DFT results

We ran MACE-MPA-0 (machine-learned potential) on As at the Ge position (As$_{Ge}$) (site 4 of 6) in ordered Ge$_{0.75}$Si$_{0.25}$ (P2$_1$/m) (1 out of 24) and found that its substitution energy is 0.03 eV.
We ran HSE06 on Sn at the Fe position (Sn$_{Fe}$) in MgFe$_2$O$_4$ (magnesium ferrite) (P2/m) (1 out of 8) (remark: doubtful: it includes the strain energy of another functional's geometry) and found that its substitution energy is 1.78 eV.
We ran HSE06 on vanadium at the Si position in 3C-carborundum (F$\bar{4}$3m) (1 out of 27) and found that its substitution energy is 2.01 eV.
We ran PET-OMAD-S+D3(BJ) (machine-learned potential) on Ge at the Te position (Ge$_{Te}$) in chalcopyrite copper gallium ditelluride (1 out of 16) and found that its substitution energy is 1.33 eV.
When Sc at the Y position (Sc$_{Y}$) in Pd$_4$YMg$_3$ (P4/mmm) (1 out of 4) is calculated with r2SCAN, the substitution energy is -0.20 eV.
When W at the Cu position (W$_{Cu}$) in GeCu$_2$O$_4$ (Fddd) (1 out of 8) is calculated with r2SCAN, the substitution energy is -0.83 eV.
We ran LDA on P at the O position (P$_{O}$) (site 1 of 3) in ZnMg$_5$O$_6$ (R32) (1 out of 24) (remark: doubtful: it includes the strain energy of another functional's geometry) and found that its substitution energy is 9.37 eV.
When Mg at the Au position (Mg$_{Au}$) in AuLaBaTe$_3$ (Cmcm) (1 out of 6) is calculated with r2SCAN, the substitution energy is -0.53 eV.
We ran TM on Se at the S position (Se$_{S}$) in AgTi$_3$S$_6$ (P$\bar{3}$1c) (1 out of 24) (remark: doubtful: it includes the strain energy of another functional's geometry) and found that its substitution energy is 0.41 eV.
When Pb substituting for Mn in Rb2MnF5 (P4/mmm) (1 in 4) is calculated with r2SCAN, the substitution energy is 3.59 eV.
When P at the Te position (P$_{Te}$) (site 1 of 2) in ordered HfSe$_{1.5}$Te$_{0.5}$ (P3m1) (1 out of 8) is calculated with r2SCAN+D3(BJ), the substitution energy is 0.90 eV.
When Pt at the Ag position (Pt$_{Ag}$) (site 3 of 4) in Ag$_7$Pd$_3$ (P$\bar{1}$) (1 out of 21) is calculated with PET-OMat-S (machine-learned potential), the substitution energy is 0.12 eV.